Within r2SCAN, the Zn–vacancy complex (Zn(Al)–V(O)) in α-alumina (energetically preferred configuration in each charge state) (remark: not checked against measurements) is found to have a relaxation volume ΔV_rel of the -1 charge state, Fermi energy at the valence band edge of 2.7 Å^3, a ΔV_rel (q = -1, EF = EC) of -5.3 Å^3, a gradient of formation energy against tensile biaxial strain, (001) plane, charge -1, p-type limit (EF at VBM) of -131 meV/%, a strain derivative of the defect formation energy for uniaxial stress along [100] (tensile strain positive), charge state -1, EF at the VBM, minimum over defect orientations of -78 meV/% and an upper limit over orientations of the formation energy vs. tensile strain slope, uniaxial stress along [100], charge -1, Fermi energy at the valence band edge of -8 meV/%.
Within DD-r2SCAN, Li on Ga's site next to Zn on Ga's site in wurtzite GaN in P63mc (in its lowest form at each charge) (remark: the pair may not be bound; not checked against measurements) is found to have a relaxation volume ΔV_rel of the -3 charge state, Fermi energy at the valence band edge of 4.9 Å^3, a ΔV_rel (q = -3, EF = EC) of -13.2 Å^3, a gradient of formation energy against tensile biaxial strain, (001) plane, charge -3, p-type limit (EF at VBM) of -30 meV/%, a strain derivative of the defect formation energy for uniaxial stress along [100] (tensile strain positive), charge state -3, EF at the VBM, minimum over defect orientations of -11 meV/% and an upper limit over orientations of the formation energy vs. tensile strain slope, uniaxial stress along [100], charge -3, Fermi energy at the valence band edge of -8 meV/%.
The B–Si complex (B(C)–Si(C)) in 4H-silicon carbide (energetically preferred configuration in each charge state) was studied in DD-r2SCAN (remark: not checked against measurements), where its relaxation volume ΔV_rel of the +1 charge state, Fermi energy at the valence band edge equals 17.2 Å^3, its ΔV_rel (q = +1, EF = EC) equals 17.7 Å^3, its gradient of formation energy against tensile biaxial strain, (001) plane, charge +1, p-type limit (EF at VBM) equals -354 meV/%, its strain derivative of the defect formation energy for uniaxial stress along [100] (tensile strain positive), charge state +1, EF at the VBM, minimum over defect orientations equals -245 meV/% and its upper limit over orientations of the formation energy vs. tensile strain slope, uniaxial stress along [100], charge +1, Fermi energy at the valence band edge equals 62 meV/%.
Within DD-r2SCAN, the Ba–Sr complex (Ba(Hf)–Sr(Hf)) in m-hafnium oxide (energetically preferred configuration in each charge state) (remark: not checked against measurements) is found to have a relaxation volume ΔV_rel of the -2 charge state, Fermi energy at the valence band edge of 31.1 Å^3, a ΔV_rel (q = -2, EF = EC) of 28.6 Å^3, a gradient of formation energy against tensile biaxial strain, (001) plane, charge -2, p-type limit (EF at VBM) of -597 meV/% and a dE_f/dε (uniaxial stress ∥ [100], tensile ε > 0, q = -2, EF = E_VBM) of -322 meV/%.
The Bi–S complex (Bi(Si)–S(Si)) in silicon (energetically preferred configuration in each charge state) was studied in r2SCAN, where its relaxation volume ΔV_rel of the +1 charge state, Fermi energy at the valence band edge equals 13.7 Å^3, its ΔV_rel (q = +1, EF = EC) equals 10.8 Å^3, its gradient of formation energy against tensile biaxial strain, (001) plane, charge +1, p-type limit (EF at VBM) equals -105 meV/%, its strain derivative of the defect formation energy for uniaxial stress along [110] (tensile strain positive), charge state +1, EF at the VBM, minimum over defect orientations equals -94 meV/% and its upper limit over orientations of the formation energy vs. tensile strain slope, uniaxial stress along [110], charge +1, Fermi energy at the valence band edge equals -4 meV/%.
Within DD-r2SCAN, the As–Te complex (As(Ga)–Te(As)) in gallium arsenide (energetically preferred configuration in each charge state) is found to have a defect relaxation volume for q = 0 of 19.0 Å^3, a rate of change of formation energy with (001) in-plane biaxial tensile strain at charge 0 of -102 meV/%, a dE_f/dε for uniaxial stress ∥ [110] (ε > 0 in tension, q = 0, min. over orientations) of -52 meV/% and a strain derivative of the defect formation energy for uniaxial stress along [110] (tensile strain positive), charge state 0, maximum over defect orientations of -48 meV/%.
Within HSE06, the C–Se complex (C(P)–Se(P)) in indium phosphide (energetically preferred configuration in each charge state) is found to have a defect relaxation volume for q = 0 of -14.9 Å^3, a lowest (most negative or least positive) strain derivative of the formation energy among defect orientations, (001) biaxial tension, q = 0 of 54 meV/%, a (dE_f/dε_∥)_max over orientations, (001) biaxial strain, tension positive, q = 0 of 63 meV/%, a dE_f/dε for uniaxial stress ∥ [110] (ε > 0 in tension, q = 0, min. over orientations) of 22 meV/% and a strain derivative of the defect formation energy for uniaxial stress along [110] (tensile strain positive), charge state 0, maximum over defect orientations of 32 meV/%.
Within DD-r2SCAN, the Al–Zr complex (Al(Si)–Zr(Si)) in quartz (silica) in P3221 (energetically preferred configuration in each charge state) (remark: the pair may not be bound; not checked against measurements) is found to have a relaxation volume ΔV_rel of the -1 charge state, Fermi energy at the valence band edge of 30.9 Å^3, a ΔV_rel (q = -1, EF = EC) of 10.2 Å^3, a gradient of formation energy against tensile biaxial strain, (001) plane, charge -1, p-type limit (EF at VBM) of -137 meV/%, a strain derivative of the defect formation energy for uniaxial stress along [100] (tensile strain positive), charge state -1, EF at the VBM, minimum over defect orientations of -92 meV/% and an upper limit over orientations of the formation energy vs. tensile strain slope, uniaxial stress along [100], charge -1, Fermi energy at the valence band edge of -8 meV/%.
Within DD-r2SCAN, the Hf–O complex (Hf(Si)–O(i)) in β-silicon nitride (energetically preferred configuration in each charge state) (remark: not checked against measurements) is found to have a relaxation volume ΔV_rel of the -2 charge state, Fermi energy at the valence band edge of 14.7 Å^3, a ΔV_rel (q = -2, EF = EC) of 10.2 Å^3, a gradient of formation energy against tensile biaxial strain, (001) plane, charge -2, p-type limit (EF at VBM) of -360 meV/%, a strain derivative of the defect formation energy for uniaxial stress along [100] (tensile strain positive), charge state -2, EF at the VBM, minimum over defect orientations of -230 meV/% and an upper limit over orientations of the formation energy vs. tensile strain slope, uniaxial stress along [100], charge -2, Fermi energy at the valence band edge of 12 meV/%.
The Sc–Si complex (Sc(Al)–Si(Al)) in aluminum nitride (energetically preferred configuration in each charge state) was studied in r2SCAN (remark: not checked against measurements), where its defect relaxation volume for q = 0 equals 5.8 Å^3, its rate of change of formation energy with (001) in-plane biaxial tensile strain at charge 0 equals -133 meV/%, its dE_f/dε for uniaxial stress ∥ [100] (ε > 0 in tension, q = 0, min. over orientations) equals -54 meV/% and its strain derivative of the defect formation energy for uniaxial stress along [100] (tensile strain positive), charge state 0, maximum over defect orientations equals -35 meV/%.